NiV in No. 10 by DFT (r2SCAN) (remark: doubtful: the result may have an error that comes from the set-up or the analysis) -> average distance from the Ni site to the atoms in its nearest-neighbour shell 2.592 Å